First-principles data

DyAlCO [No. 186] by r2SCAN -> bulk modulus 167 GPa